Computed values

We ran GGA-PBEsol on NaLaNb2O6 [P4/mmm, No. 123] and found that its volume is 12.7 Å³/atom.